Computed values

| Crystal | System | Method | Mean Bader charge of added H bonded to 1 O [e] | r(H-O), average bond length for added H atoms bonded to 1 O [Å] |
|---|---|---|---|---|
| a rearranged form of bare monoclinic HfO2(001), after adsorbing 2.8 HBr per nm² | 1.05 nm² cell | r2SCAN+rVV10 | 0.62 | 0.979 |